With r²SCAN, we obtain for the (001) surface of CuNi6O12 in I-4m2 an E_vac − E_VBM of 6.1 eV.

Calculations on B3BeO2Sc4 in P-6m2 with r²SCAN yield a volume of 11 Å³/atom.

With GGA-PBEsol, we obtain for Ta4C3SCl in R3m a formation energy of -0.9 eV per atom.

With AMSET (on r2SCAN's bands), we obtain for zinc-blende InP (wavelength: 670, thickness: 2000, diameter: 20, bias: 3, gap: HSE06, bands: semilocal) an electron drift mobility in the photodiode of 3085.5 cm²/Vs and a μ_p in the photodiode of 137.3 cm²/Vs.